First-principles data

| formula | theory | remark | result |
|---|---|---|---|
| Cu(110)/Bi2Sn2O7(110) interface | r2SCAN+rVV10 with HSE06 band edges | this method failed a lab check: a barrier's change between two metals on one substrate | ΦBn 0.44 eV |
| HfGe2(001)/trigonal GeO2(10-10) interface | r2SCAN+rVV10 with HSE06 band edges | this method failed a lab check: a barrier's change between two metals on one substrate | ΦBn 1.52 eV; ΦBp 3.91 eV |
| IrO2(100)/BiAlO3(11-20) interface | r2SCAN+rVV10 with HSE06 band edges | this method failed a lab check: a barrier's change between two metals on one substrate | ΦBn 1.14 eV |
| film of Ho on AlGaSb2(110) | r2SCAN with HSE06 band edges | this method failed a lab check: a barrier's change between two contacts on one III–V crystal; this method failed a lab check: a barrier's change between two nitrides or other such compounds on Si or Ge; 4f levels left out | ΦBn 0.25 eV; ΦBp 0.59 eV |
| Tb(0001)/BiPO4(10-10) interface | r2SCAN+rVV10 with HSE06 band edges | this method failed a lab check: a barrier's change between two metals on one substrate; 4f levels left out | ΦBn 1.25 eV; ΦBp 3.65 eV |
| film of PtSn on Cd2SeTe(001) | r2SCAN with HSE06 band edges | this method failed its lab check | ΦBn 0.08 eV |
| CoSi2(110)/orthorhombic BiVO4(010) interface | r2SCAN+rVV10 with HSE06 band edges | this method failed a lab check: a barrier's change between two metals on one substrate | ΦBn 0.51 eV |
| P63/mcm Sc5Si3(10-11) on Pbca ZnSb(001) | r2SCAN+rVV10 with HSE06 band edges | this method failed a lab check: a barrier's change between two metals on one substrate | ΦBn 0.51 eV; ΦBp 0.07 eV |
| Tc(0001)/Cd2GeAs4(100) interface | r2SCAN+rVV10 with HSE06 band edges | this method failed a lab check: a barrier's change between two metals on one substrate | ΦBn 0.66 eV; ΦBp 0.07 eV |
| a-Ti0.7Sc0.3O1.59N0.18 on monolayer MoS2 | r2SCAN with hybrid band edges | a learned potential made the glass; this method failed its lab check | conduction-edge offset (insulator relative to the semiconductor) 1.094 eV; valence-edge offset (barrier for holes) 0.978 eV |
| a-Nb0.9Hf0.1O2.45 on monolayer WS2 | r2SCAN with hybrid band edges | a learned potential made the glass; this method failed its lab check | conduction-edge offset (insulator relative to the semiconductor) -0.112 eV |
| Si3N4(10−10) (α-silicon nitride structure)/Sn(100) interface | r2SCAN+rVV10 with HSE06 band edges | - | ΦBn 3.95 eV |